Computed values

Calculations on an isolated pair of neutral Ge and Lu atoms (lowest electronic state found, spin-unrestricted) with scalar-relativistic r2SCAN yield a N↑ − N↓ at 2.4 Å separation of 3.

With scalar-relativistic ωB97M-V, we obtain for an isolated system of one neutral neon atom and one neutral lanthanum atom (unrestricted formalism, lowest electronic state obtained) (remark: unlike r2SCAN's) a N↑ − N↓ at 0.5 Å separation of 1, a N↑ − N↓ at 2.8 Å separation of 1 and a N↑ − N↓ at 3 Å separation of 1.

With scalar-relativistic CCSD(T), we obtain for an isolated system of one neutral helium atom and one neutral magnesium atom (unrestricted formalism, lowest electronic state obtained) (remark: unlike r2SCAN's) a N↑ − N↓ at 0.1 Å separation of 0.00, a N↑ − N↓ at 0.125 Å separation of 0.00, a N↑ − N↓ at 0.15 Å separation of 0.00, a N↑ − N↓ at 0.2 Å separation of 0.00, a N↑ − N↓ at 0.4 Å separation of 0.00 and a N↑ − N↓ at 0.45 Å separation of 0.00.

Calculations on an isolated pair of neutral B and Na atoms (lowest electronic state found, spin-unrestricted) with scalar-relativistic r2SCAN yield a N↑ − N↓ at 1.2 Å separation of 2, a N↑ − N↓ at 1.3 Å separation of 2, a N↑ − N↓ at 1.4 Å separation of 2, a N↑ − N↓ at 1.5 Å separation of 2, a N↑ − N↓ at 1.6 Å separation of 2 and a N↑ − N↓ at 1.8 Å separation of 2.

Calculations on the isolated neutral Ar–Ar diatomic system (unrestricted formalism, lowest electronic state obtained) with scalar-relativistic r2SCAN yield a N↑ − N↓ at 1.2 Å separation of 0.00, a N↑ − N↓ at 1.3 Å separation of 2, a N↑ − N↓ at 1.4 Å separation of 2, a N↑ − N↓ at 1.5 Å separation of 0.00, a N↑ − N↓ at 1.6 Å separation of 0.00 and a N↑ − N↓ at 1.8 Å separation of 0.00.

With scalar-relativistic Hartree-Fock, we obtain for an isolated system of one neutral sodium atom and one neutral titanium atom (unrestricted formalism, lowest electronic state obtained) (remark: unlike r2SCAN's) a N↑ − N↓ at 0.6 Å separation of 3, a N↑ − N↓ at 0.7 Å separation of 3, a N↑ − N↓ at 0.8 Å separation of 5 and a N↑ − N↓ at 0.9 Å separation of 5.

With scalar-relativistic r2SCAN, we obtain for an isolated system of one neutral oxygen atom and one neutral indium atom (unrestricted formalism, lowest electronic state obtained) a N↑ − N↓ at 1.8 Å separation of 1.

With scalar-relativistic ωB97M-V, we obtain for an isolated pair of neutral Al and Cl atoms (lowest electronic state found, spin-unrestricted) (remark: unlike r2SCAN's) a N↑ − N↓ at 0.6 Å separation of 0.00.

Calculations on an isolated pair of neutral Ba and La atoms (lowest electronic state found, spin-unrestricted) with scalar-relativistic ωB97M-V (remark: unlike r2SCAN's) yield a N↑ − N↓ at 0.4 Å separation of 1, a N↑ − N↓ at 0.7 Å separation of 3, a N↑ − N↓ at 1.5 Å separation of 3, a N↑ − N↓ at 1.6 Å separation of 3, a N↑ − N↓ at 2.2 Å separation of 1 and a N↑ − N↓ at 2.4 Å separation of 1.

Calculations on an isolated system of one neutral fluorine atom and one neutral potassium atom (unrestricted formalism, lowest electronic state obtained) with scalar-relativistic ωB97M-V (remark: unlike r2SCAN's) yield a N↑ − N↓ at 0.4 Å separation of 2.

With scalar-relativistic r2SCAN, we obtain for an isolated pair of neutral V and Bi atoms (lowest electronic state found, spin-unrestricted) (remark: spin-contaminated, so the true ground state's may differ) a N↑ − N↓ at 0.5 Å separation of 0.00, a N↑ − N↓ at 2 Å separation of 2, a N↑ − N↓ at 2.2 Å separation of 2 and a N↑ − N↓ at 2.4 Å separation of 2.

With scalar-relativistic r2SCAN, we obtain for an isolated system of one neutral silicon atom and one neutral cesium atom (unrestricted formalism, lowest electronic state obtained) a N↑ − N↓ at 2 Å separation of 1, a N↑ − N↓ at 2.2 Å separation of 1, a N↑ − N↓ at 2.4 Å separation of 3, a N↑ − N↓ at 2.6 Å separation of 3 and a N↑ − N↓ at 2.8 Å separation of 3.

With scalar-relativistic r2SCAN, we obtain for an isolated system of one neutral phosphorus atom and one neutral osmium atom (unrestricted formalism, lowest electronic state obtained) a N↑ − N↓ at 1.2 Å separation of 1, a N↑ − N↓ at 1.3 Å separation of 1, a N↑ − N↓ at 1.4 Å separation of 1, a N↑ − N↓ at 1.5 Å separation of 1, a N↑ − N↓ at 1.6 Å separation of 1 and a N↑ − N↓ at 1.8 Å separation of 1.

Calculations on an isolated system of one neutral selenium atom and one neutral molybdenum atom (unrestricted formalism, lowest electronic state obtained) with scalar-relativistic Hartree-Fock (remark: unlike r2SCAN's) yield a N↑ − N↓ at 1.2 Å separation of 4, a N↑ − N↓ at 1.3 Å separation of 4, a N↑ − N↓ at 1.4 Å separation of 4, a N↑ − N↓ at 1.5 Å separation of 4 and a N↑ − N↓ at 1.6 Å separation of 4.

Calculations on an isolated system of one neutral titanium atom and one neutral xenon atom (unrestricted formalism, lowest electronic state obtained) with scalar-relativistic MP2 (remark: unlike r2SCAN's) yield a N↑ − N↓ at 1.5 Å separation of 2, a N↑ − N↓ at 1.8 Å separation of 2, a N↑ − N↓ at 2.2 Å separation of 2, a N↑ − N↓ at 2.6 Å separation of 2, a N↑ − N↓ at 2.8 Å separation of 2 and a N↑ − N↓ at 3 Å separation of 2.

Calculations on an isolated system of one neutral scandium atom and one neutral tungsten atom (unrestricted formalism, lowest electronic state obtained) with scalar-relativistic r2SCAN yield a N↑ − N↓ at 0.7 Å separation of 1, a N↑ − N↓ at 0.8 Å separation of 1, a N↑ − N↓ at 0.9 Å separation of 1, a N↑ − N↓ at 1 Å separation of 1, a N↑ − N↓ at 1.1 Å separation of 1 and a N↑ − N↓ at 1.2 Å separation of 1.

With scalar-relativistic r2SCAN, we obtain for an isolated system of one neutral argon atom and one neutral tungsten atom (unrestricted formalism, lowest electronic state obtained) a N↑ − N↓ at 0.7 Å separation of 2, a N↑ − N↓ at 0.8 Å separation of 2, a N↑ − N↓ at 0.9 Å separation of 2, a N↑ − N↓ at 1 Å separation of 2, a N↑ − N↓ at 1.1 Å separation of 0.00 and a N↑ − N↓ at 1.2 Å separation of 2.

Calculations on an isolated pair of neutral P and Rb atoms (lowest electronic state found, spin-unrestricted) with scalar-relativistic CCSD(T) (remark: unlike r2SCAN's) yield a N↑ − N↓ at 2.2 Å separation of 0.00.

With scalar-relativistic r2SCAN, we obtain for an isolated system of one neutral sulfur atom and one neutral zinc atom (unrestricted formalism, lowest electronic state obtained) a N↑ − N↓ at 0.5 Å separation of 0.00, a N↑ − N↓ at 0.6 Å separation of 0.00, a N↑ − N↓ at 0.7 Å separation of 0.00, a N↑ − N↓ at 0.8 Å separation of 0.00, a N↑ − N↓ at 0.9 Å separation of 0.00 and a N↑ − N↓ at 1 Å separation of 0.00.

With scalar-relativistic MP2, we obtain for an isolated pair of neutral Cs and W atoms (lowest electronic state found, spin-unrestricted) (remark: unlike r2SCAN's) a N↑ − N↓ at 1.3 Å separation of 1.

With scalar-relativistic MP2, we obtain for an isolated system of one neutral copper atom and one neutral technetium atom (unrestricted formalism, lowest electronic state obtained) (remark: unlike r2SCAN's) a N↑ − N↓ at 0.35 Å separation of 0.00, a N↑ − N↓ at 0.5 Å separation of 0.00, a N↑ − N↓ at 1.8 Å separation of 6 and a N↑ − N↓ at 2 Å separation of 6.

Calculations on an isolated system of one neutral indium atom and one neutral thallium atom (unrestricted formalism, lowest electronic state obtained) with scalar-relativistic r2SCAN yield a N↑ − N↓ at 1.5 Å separation of 2, a N↑ − N↓ at 1.6 Å separation of 2, a N↑ − N↓ at 1.8 Å separation of 2, a N↑ − N↓ at 2 Å separation of 2, a N↑ − N↓ at 2.2 Å separation of 2 and a N↑ − N↓ at 2.4 Å separation of 2.

With scalar-relativistic r2SCAN, we obtain for an isolated system of one neutral palladium atom and one neutral cesium atom (unrestricted formalism, lowest electronic state obtained) a N↑ − N↓ at 2.4 Å separation of 1.

Calculations on an isolated pair of neutral C and Hf atoms (lowest electronic state found, spin-unrestricted) with scalar-relativistic ωB97M-V (remark: unlike r2SCAN's) yield a N↑ − N↓ at 1.3 Å separation of 0.00.

With scalar-relativistic r2SCAN, we obtain for an isolated system of one neutral vanadium atom and one neutral tungsten atom (unrestricted formalism, lowest electronic state obtained) (remark: spin-contaminated, so the true ground state's may differ) a N↑ − N↓ at 1.8 Å separation of 1 and a N↑ − N↓ at 2 Å separation of 1.

With scalar-relativistic LDA, we obtain for an isolated system of one neutral phosphorus atom and one neutral nickel atom (unrestricted formalism, lowest electronic state obtained) (remark: unlike r2SCAN's) a N↑ − N↓ at 0.8 Å separation of 1 and a N↑ − N↓ at 1.3 Å separation of 1.

Calculations on an isolated system of one neutral fluorine atom and one neutral strontium atom (unrestricted formalism, lowest electronic state obtained) with scalar-relativistic r2SCAN yield a N↑ − N↓ at 0.45 Å separation of 1, a N↑ − N↓ at 0.5 Å separation of 1, a N↑ − N↓ at 0.6 Å separation of 1, a N↑ − N↓ at 0.7 Å separation of 1, a N↑ − N↓ at 0.8 Å separation of 1 and a N↑ − N↓ at 0.9 Å separation of 1.

Calculations on an isolated pair of neutral Cr and Pd atoms (lowest electronic state found, spin-unrestricted) with scalar-relativistic PBE0 (remark: unlike r2SCAN's) yield a N↑ − N↓ at 1.4 Å separation of 2.

With scalar-relativistic r2SCAN, we obtain for an isolated system of one neutral magnesium atom and one neutral tin atom (unrestricted formalism, lowest electronic state obtained) a N↑ − N↓ at 2 Å separation of 2, a N↑ − N↓ at 2.2 Å separation of 2 and a N↑ − N↓ at 2.4 Å separation of 2.

Calculations on an isolated system of one neutral technetium atom and one neutral lutetium atom (unrestricted formalism, lowest electronic state obtained) with scalar-relativistic Hartree-Fock (remark: unlike r2SCAN's) yield a N↑ − N↓ at 0.35 Å separation of 4, a N↑ − N↓ at 0.4 Å separation of 2, a N↑ − N↓ at 1.6 Å separation of 2, a N↑ − N↓ at 1.8 Å separation of 4 and a N↑ − N↓ at 2 Å separation of 4.

With scalar-relativistic r2SCAN, we obtain for the isolated neutral Sc–Sc diatomic system (unrestricted formalism, lowest electronic state obtained) a N↑ − N↓ at 0.2 Å separation of 0.00, a N↑ − N↓ at 0.25 Å separation of 2, a N↑ − N↓ at 0.3 Å separation of 2, a N↑ − N↓ at 0.35 Å separation of 0.00, a N↑ − N↓ at 0.4 Å separation of 0.00 and a N↑ − N↓ at 0.45 Å separation of 0.00.

Calculations on the isolated neutral K–K diatomic system (unrestricted formalism, lowest electronic state obtained) with scalar-relativistic ωB97M-V (remark: unlike r2SCAN's) yield a N↑ − N↓ at 0.25 Å separation of 0.00.